First-principles data

formula; space group; system; functional; remark; result; measured
CdZnBr4; C2/m; -; PET-OMAD-S+D3(BJ) (machine-learned potential); -; lowest optical-branch frequency at the BZ center (negative for an imaginary mode) 53.59 cm-1; -
tetragonal BaFe2As2; I4/mmm; (101) surface, 11.4 Å film; PBE; doubtful; DOS within ~0.2 eV of EF 1.172 states/eV per atom; -
Ba-Sr-Pb compound Ba3SrPb4; Cm, No. 8; -; PET-OMat-S (machine-learned potential); -; "Voigt–Reuss–Hill shear modulus 12.19 GPa; Young's modulus (Voigt–Reuss–Hill average) 31.18 GPa; highest zone-center phonon frequency of the computed cell 98.28 cm-1; energy relative to the composition-weighted average of BaPb and SrPb in their Cmcm forms 7.346 meV/atom; polycrystalline Poisson's ratio ν (Hill average) 0.280; polycrystalline P-wave velocity 2.453 km s⁻¹"; -
Ca2Si3C; R32, No. 155; point defect V_{C}^×, 24-atom cell, from the pure elements; PET-OMat-S (machine-learned potential); -; formation energy -0.7 eV; -
Na4AuCuP2 (sodium gold copper phosphide); C2/m, No. 12; point defect Au_{P}^×, 32-atom cell, from the pure elements; PBE+D3(BJ); doubtful: it includes the strain energy of another functional's geometry; formation energy 1.8 eV; -
Bi3Se4 (bismuth selenide); R-3m, No. 166; point defect Pb_{Bi} (site 1 of 2), 1 in 12; PBE+D3(BJ); doubtful; DOS within ~0.4 eV of EF 0.297 states/eV per atom; -
chalcopyrite magnesium silicon arsenide (110); -; 4.2 Å film; HSEsol; -; ionisation energy 5.9 eV; -
rock-salt hafnium monocarbide; Fm-3m, No. 225; point defect Zr_{Hf}, 1 in 16; PBE; doubtful: it includes the strain energy of another functional's geometry; ΔE_sub 0.2 eV; -
ilmenite-type nickel(II) titanate (0001); -; 18.4 Å film; PBE; doubtful: the gap is so narrow that the bands may be crossed or inverted; calculated electronic band gap 0.0 eV; -
Ti2CN; P4/mmm; Sn substituting for Ti (next to 2 C and 4 N), 1 in 16; PBEsol; doubtful: it includes the strain energy of another functional's geometry; ΔE_sub 6.6 eV; -
wurtzite aluminum antimonide (11-20); -; 10.9 Å film; r2SCAN; -; surface formation energy 0.6 J/m^2; -
InBAl2Sb4; Pmm2, No. 25; point defect Sb_{Al}^×, 32-atom cell, from the pure elements; MACE-MPA-0 (machine-learned potential); -; formation energy 0.9 eV; -
SiO2; P1; neutral O vacancy (site 7 of 8), 24-atom cell; SCAN; -; "calculated largest energy gap near the Fermi level 5.525 eV; calculated occupied-unoccupied gap 5.525 eV"; undoped SiO2 (amorphous, fused silica): band gap 9.0 eV (298 K)
Mn-Co-Ni compound MnCoNi6; P4/mmm, No. 123; -; PBEsol; -; calculated electronic band gap 0.0 eV; -
TiMo3C2N2; P-3m1, No. 164; point defect Se_{C}, 1 in 8; PBEsol; -; DOS within ~0.4 eV of EF 0.354 states/eV per atom; -
AuSn2Sb2; P-1; neutral Au-on-Sb antisite, 30-atom cell, from the pure elements; PBEsol; -; formation energy -0.1 eV; -
Si2CGe; R3m, No. 160; point defect V_{C}^× (site 1 of 2), 32-atom cell; GFN1-xTB (tight binding); doubtful: the average over energy may be far from the value at the Fermi level itself, and can even change the other way; DOS within ~0.4 eV of EF 0.166 states/eV per atom; -
HfZrNbTe6; Cm; -; PBE+D3(BJ); -; DOS within ~0.2 eV of EF 0.533 states/eV per atom; -
YIn2GaN4; Cm; (010) surface, 7.1 Å film; SevenNet-l3i5 (machine-learned potential); -; surface formation energy 1.0 J/m^2; -
Ag-In compound Ag3In; C2/m, No. 12; (100) face, 15.1 Å film; r2SCAN; -; DOS within ~0.2 eV of EF 0.285 states/eV per atom; -
TiTaNbSi6 (titanium tantalum niobium silicide); P2, No. 3; -; r2SCAN; -; DOS within ~0.4 eV of EF 0.252 states/eV per atom; -
tantalum monocarbide; P63mc, No. 186; -; r2SCAN+rVV10; -; DOS within ~0.4 eV of EF 0.320 states/eV per atom; -
InGaAlN3 (indium gallium aluminum nitride); P21, No. 4; (100) face, 4.9 Å film; revPBE+D3(BJ); -; calculated lowest direct band-gap energy E_dir 0.909 eV; -
CaCo2P2 (calcium cobalt phosphide); I4/mmm, No. 139; point defect V_{Ca}^×, 25-atom cell, from the pure elements; r2SCAN; -; formation energy 3.3 eV; -
B5NP4; Cm, No. 8; -; PBEsol; -; "calculated largest energy gap near the Fermi level 0.673 eV; calculated occupied-unoccupied gap 0.673 eV"; -
GeSb2STe3; R3m, No. 160; two-dimensional crystal, 1 layer; vdW-DF-cx; doubtful; ionisation energy 5.3 eV; -
Sn3S2Se4; R3; -; PET-OMat-S+D3(BJ) (machine-learned potential); -; bulk elastic modulus 34 GPa; -
Ti3C2Si; P63/mmc, No. 194; point defect O_{C}, 1 in 16; PBEsol; -; DOS within ~0.4 eV of EF 0.325 states/eV per atom; -
magnesium peroxide; Pa-3, No. 205; point defect Li_{i}^×, 24-atom cell, Mg-rich; MACE-MPA-0 (machine-learned potential); -; formation energy -0.6 eV; -
WGeSi (100); I4mm, No. 107; 6.5 Å film; PET-OMat-S (machine-learned potential); -; surface formation energy 2.2 J/m^2; -
barium disilicide; Pnma, No. 62; point defect In_{Si} (site 3 of 3), 1 in 16; PBEsol; doubtful; "net spin magnetisation per cell 0.219 Bohr magnetons; largest single-site spin moment (m_max) 0.030 Bohr magnetons"; -
fcc gold; -; -; PBEsol; doubtful; DOS within ~0.4 eV of EF 0.345 states/eV per atom; -